According to LAK on r2SCAN geometries, an O atom (of a hydroxyl; neighbours Zn at 2.08 Å (which has 4 O), In at 2.22 Å (6 O), In at 2.25 Å (6 O); H at 0.971 Å; 0.97 Å from the defect) at interstitial H (charge +1; as a hydroxyl; nearest metals In at 2.7 Å, Zn at 2.8 Å, In at 2.8 Å, In at 3.1 Å and In at 3.1 Å) in melt-quenched amorphous InGaZnO₄ (quench rate 270 K/ps) (remark: such values missed their lab check; a learned potential made the glass; includes a lasting rearrangement of the glass) has a ¹⁷O quadrupole coupling C_Q (eQV_zz/h) of -6.66 MHz and a quadrupolar asymmetry parameter ηQ of 0.12.